LaKRb2Br6 in P21/c, monoclinic | r2SCAN+rVV10 shifted to the HSE06 gap | energy at which direct absorption first reaches 1 per micrometre 5.94 eV | calculated absorption threshold measured from the band-gap energy 0.05 eV | energy at which direct absorption first reaches 10 per micrometre 6.01 eV | optical absorption coefficient for vertical transitions at a wavelength of 589 nm 0.00 per μm | theoretical maximum power conversion efficiency of a 0.5 μm thick solar cell from direct absorption 0.0 %
SnZnGe2Cl8 in P-1, triclinic | r2SCAN+rVV10 shifted to the HSE06 gap | energy at which direct absorption first reaches 1 per micrometre 4.02 eV | calculated absorption threshold measured from the band-gap energy 0.23 eV | energy at which direct absorption first reaches 10 per micrometre 4.06 eV | optical absorption coefficient for vertical transitions at a wavelength of 589 nm 0.00 per μm | theoretical maximum power conversion efficiency of a 0.5 μm thick solar cell from direct absorption 0.0 %
C4H5DyN2O7S in P21/c | r2SCAN+rVV10 shifted to the HSE06 gap (remark: 4f levels left out) | energy at which direct absorption first reaches 1 per micrometre 4.93 eV | calculated absorption threshold measured from the band-gap energy 0.11 eV | energy at which direct absorption first reaches 10 per micrometre 4.98 eV | optical absorption coefficient for vertical transitions at a wavelength of 589 nm 0.00 per μm | theoretical maximum power conversion efficiency of a 0.5 μm thick solar cell from direct absorption 0.0 %
MnNaKCl4 in P21/m, monoclinic | r2SCAN+U+rVV10 shifted to the HSE06 gap | energy at which direct absorption first reaches 1 per micrometre 5.66 eV | calculated absorption threshold measured from the band-gap energy 0.36 eV | energy at which direct absorption first reaches 10 per micrometre 6.56 eV | optical absorption coefficient for vertical transitions at a wavelength of 589 nm 0.00 per μm | theoretical maximum power conversion efficiency of a 0.5 μm thick solar cell from direct absorption 0.0 %
TlNd(SeO4)2 in C2/m | r2SCAN shifted to the HSE06 gap (remark: 4f levels left out) | energy at which direct absorption first reaches 1 per micrometre 5.67 eV | calculated absorption threshold measured from the band-gap energy 0.27 eV | energy at which direct absorption first reaches 10 per micrometre 5.97 eV | optical absorption coefficient for vertical transitions at a wavelength of 589 nm 0.00 per μm | theoretical maximum power conversion efficiency of a 0.5 μm thick solar cell from direct absorption 0.0 %
Bi2GeO5 in C2/c, monoclinic | r2SCAN shifted to the HSE06 gap | energy at which direct absorption first reaches 1 per micrometre 3.94 eV | calculated absorption threshold measured from the band-gap energy 0.11 eV | energy at which direct absorption first reaches 10 per micrometre 4.31 eV | optical absorption coefficient for vertical transitions at a wavelength of 589 nm 0.00 per μm | theoretical maximum power conversion efficiency of a 0.5 μm thick solar cell from direct absorption 0.1 %
Cs8Br3Cl4F in C2/m, monoclinic | r2SCAN+rVV10 shifted to the HSE06 gap | energy at which direct absorption first reaches 1 per micrometre 5.91 eV | calculated absorption threshold measured from the band-gap energy 0.14 eV | energy at which direct absorption first reaches 10 per micrometre 6.43 eV | optical absorption coefficient for vertical transitions at a wavelength of 589 nm 0.00 per μm | theoretical maximum power conversion efficiency of a 0.5 μm thick solar cell from direct absorption 0.0 %
C16H14N4OS in P-1, triclinic | r2SCAN+rVV10 shifted to the HSE06 gap | energy at which direct absorption first reaches 1 per micrometre 4.12 eV | calculated absorption threshold measured from the band-gap energy 0.26 eV | energy at which direct absorption first reaches 10 per micrometre 4.46 eV | optical absorption coefficient for vertical transitions at a wavelength of 589 nm 0.00 per μm | theoretical maximum power conversion efficiency of a 0.5 μm thick solar cell from direct absorption 0.0 %
C18H24N2O4 in P-1, triclinic | r2SCAN+rVV10 shifted to the HSE06 gap | energy at which direct absorption first reaches 1 per micrometre 5.74 eV | calculated absorption threshold measured from the band-gap energy 0.37 eV | energy at which direct absorption first reaches 10 per micrometre 5.91 eV | optical absorption coefficient for vertical transitions at a wavelength of 589 nm 0.00 per μm | theoretical maximum power conversion efficiency of a 0.5 μm thick solar cell from direct absorption 0.0 %
Bi(NO3)3 in P21/c | r2SCAN+rVV10 shifted to the HSE06 gap | energy at which direct absorption first reaches 1 per micrometre 5.13 eV | calculated absorption threshold measured from the band-gap energy 0.01 eV | energy at which direct absorption first reaches 10 per micrometre 5.32 eV | optical absorption coefficient for vertical transitions at a wavelength of 589 nm 0.00 per μm | theoretical maximum power conversion efficiency of a 0.5 μm thick solar cell from direct absorption 0.0 %
PuIn2NaBr6 in R3, rhombohedral | r2SCAN+rVV10 shifted to the HSE06 gap | energy at which direct absorption first reaches 1 per micrometre 4.05 eV | calculated absorption threshold measured from the band-gap energy 1.05 eV | energy at which direct absorption first reaches 10 per micrometre 5.19 eV | optical absorption coefficient for vertical transitions at a wavelength of 589 nm 0.00 per μm | theoretical maximum power conversion efficiency of a 0.5 μm thick solar cell from direct absorption 0.9 %
ZnSrBaS3 in Pnma, orthorhombic | r2SCAN+rVV10 shifted to the HSE06 gap | energy at which direct absorption first reaches 1 per micrometre 3.39 eV | calculated absorption threshold measured from the band-gap energy 0.27 eV | energy at which direct absorption first reaches 10 per micrometre 4.06 eV | optical absorption coefficient for vertical transitions at a wavelength of 589 nm 0.00 per μm | theoretical maximum power conversion efficiency of a 0.5 μm thick solar cell from direct absorption 1.6 %